Simulation summary

Compound & Space group & Theory & Density ρ [g/cm³] & Energy relative to competing phases [meV atom⁻¹] \\
\hline
FeCo2Sn4 & C2/m & r2SCANh & 7.96 & 232 \\